Calculated properties

At the HSE06 level, a Si vacancy near the interface of a Hf0.5Zr0.5O2/SiO2 stack on Si(001) (1.7 Å into the Si from interface 1, the upper (001) face of Si against SiO2, at a site bonded to 4 Si) (remark: one site in one model) shows a total spin magnetization in charge state -1 of 1 Bohr magnetons, a d(Si–Si), shortest across the vacancy in the -1 charge state of 3.25 angstrom and a Hirshfeld spin population of the most spin-polarized atom, Si, charge state -1 of 0.28 Bohr magnetons.

According to HSE06, V_Si near the SiO2/Si(111) interface (7.8 Å into the Si from interface 2, at a site bonded to 4 Si) (remark: one site in one model) has a total spin magnetization in charge state 0 of 0.00 Bohr magnetons and a d(Si–Si), shortest across the vacancy in the 0 charge state of 2.82 angstrom.

At the HSE06 level, As-for-Si substitution near the SiO2/Si3N4 interface (1.1 Å into the amorphous SiO2 from interface 2, at a site bonded to 1 N + 3 O) (remark: one site in one model) shows a total spin magnetization in charge state 0 of 1 Bohr magnetons, a shortest bond length of the As atom, to O, charge state 0 of 1.739 angstrom, a net atomic charge on the As atom from IAO population analysis, charge state 0 of 1.57 e and a Hirshfeld spin population of the most spin-polarized atom, As, charge state 0 of 0.43 Bohr magnetons.

At the HSE06 level, interstitial Li near the interface of amorphous Al2O3 on amorphous InGaZn4O7 (1.3 Å into the amorphous Al2O3 from interface 1, bonded to 4 O at charge +1) (remark: one site in one model) shows a total spin magnetization in charge state +1 of 0.00 Bohr magnetons, a shortest bond length of the Li atom, to O, charge state +1 of 1.805 angstrom and a net atomic charge on the Li atom from IAO population analysis, charge state +1 of 0.81 e.

According to HSE06, H-decorated C_Si near the interface of SiO2 on 4H-SiC(11-20) (6.8 Å into the 4H-SiC from interface 1) (remark: one site in one model) has a total spin magnetization in charge state +1 of 0.00 Bohr magnetons.

According to HSE06-D3(BJ) on r²SCAN+rVV10 geometries, one H2 molecule on defect-free suspended single-layer 1H-MoS2 (at the transition state for passing through) (remark: the gas bonds to the opening on its way, and may stay there; the molecule splits and forms again on the way) has a magnetic moment from the integrated net spin density of 2 Bohr magnetons and a calculated HOMO–LUMO gap at the Γ point in a periodic sheet of 81 atoms of 1.42 eV.

According to HSE06, La on Hf's site near the interface of monoclinic HfO2(001) on amorphous SiO2 (0.9 Å into the monoclinic HfO2 from interface 2, at a site bonded to 7 O) (remark: one site in one model) has a total spin magnetization in charge state -1 of 0.00 Bohr magnetons, a shortest bond length of the La atom, to O, charge state -1 of 2.172 angstrom and a net atomic charge on the La atom from IAO population analysis, charge state -1 of 1.16 e.

According to HSE06, a Si vacancy containing 4 H atoms close to the interface between HfO2 and the underlying Si(001) (3.1 Å into the Si from interface 1, the upper (001) face of Si against HfO2) (remark: one site in one model; its depth differs with its charge) has a total spin magnetization in charge state +2 of 0.00 Bohr magnetons.